Simulation summary

Within a learned potential, quasi-harmonic to first order, on a structure that the potential relaxed and DFT didn't, MnMgO2 in R-3m is found to have an axial thermal expansivity (1/c)(dc/dT) at 300 K from an ML potential of 11.1 10⁻⁶/K.